Within rev-vdW-DF2, the BH2OC(CH3)(CHC(CH3)(O)) surface species on Ni(111) (remark: this method missed its lab check on binding energies) is found to have a Gibbs free energy change on adsorption (harmonic) at 200 °C and 10 Pa of -0.10 eV, a Gibbs free energy change on adsorption (harmonic) at 300 °C and 10 Pa of 0.21 eV and a Gibbs free energy change on adsorption (harmonic) at 400 °C and 10 Pa of 0.51 eV.
Within RPBE//rev-vdW-DF2, CH3CCH on the Si/Ti-terminated C54 TiSi2(131) surface (a < b < c setting) (remark: the same calculation in rev-vdW-DF2 missed its lab check on binding energies) is found to have a Gibbs free energy change on adsorption (harmonic) at 200 °C and 10 Pa of -0.60 eV, a Gibbs free energy change on adsorption (harmonic) at 300 °C and 10 Pa of -0.32 eV and a Gibbs free energy change on adsorption (harmonic) at 400 °C and 10 Pa of -0.05 eV.